Simulation summary

Within hybrid DFT (HSE06), the (010) monoclinic In3GaPAs3 surface (Cm) (film thickness 6.3 Å) is found to have a theoretical band gap of 1.03 eV.